Within r2SCAN meta-GGA, barium strontium copper oxide (BaSrCuO3) (C2/m, no. 12) is found to have an E_hull of 7 meV/atom, an E_coh of 4.95 eV/atom and a mass density of 5.93 g/cc. Within r2SCAN meta-GGA, potassium yttrium fluoride (K2YF5) (Pnma, no. 62) is found to have an E_hull of 0.0 meV/atom, an E_coh of 5.05 eV/atom and a mass density of 3.41 g/cc. Measurements on K2YF5 (Pnma) find a density of 3.1 g/cm³ (Pr-doped).